Within HSE06, the hydrogen-strontium pair (H_i–Sr_Hf) in HfO2 (space group Pca2_1) is found to have a net spin moment (charge -1) of 0 μB and a net spin moment (charge -3) of 0 μB.
Within HSE06, oxygen on the carbon site in 4H-SiC (space group P6_3mc) is found to have a net spin moment (charge +2) of 0 μB, a net spin moment (charge +1) of 1 μB and a net spin moment (charge 0) of 0 μB.
The zirconium-fluorine pair (Zr_Al–F_O) in corundum (Al2O3) was studied in HSE06, where its net spin moment (charge +2) equals 0 μB, its net spin moment (charge +1) equals 1 μB, its net spin moment (charge -1) equals 1 μB and its net spin moment (charge -2) equals 0 μB.
The vacancy-tantalum pair (V_Zr–Ta_Zr) in monoclinic ZrO2 was studied in HSE06, where its net spin moment (charge -3) equals 0 μB.